Computed values

Ge4Ir2LaSr(010) [Amm2, no. 38], 6.6 Å film | HSE06 | computed band gap 0.00 eV
L21 MgNi2Sb(110), 6.5 Å film | HSE06 | computed band gap 0.00 eV
La3MnInS7 [P63] | r2SCAN+rVV10 (remark: not the ground state; doubtful) | computed band gap 1.60 eV
Fe6Ge2Si(10-10) [P-62m, no. 189], 22.3 Å film | HSE06 | computed band gap 0.00 eV
BaPdSb2Zn [P4/nmm, no. 129] | OFR2 | computed band gap 0.00 eV
HfSeTa [P4/nmm, no. 129], 2D form, 1 layer | r2SCAN+rVV10 | computed band gap 0.00 eV
AlNb2V3 [R-3m, no. 166] | mBEEF | computed band gap 0.00 eV
AlAu4(100) [I4/m, no. 87], 10.8 Å film | r²SCAN | computed band gap 0.00 eV; vs lab value: bulk AlAu4 (cubic): band gap 0 eV (metallic, no gap)